First-principles data

1. BiLuO₃ (R3c): r2SCANh formation energy from the elements -2.5 eV/atom
2. W₂La₃N₇ (Fmm2): r2SCAN formation energy from the elements -1.3 eV/atom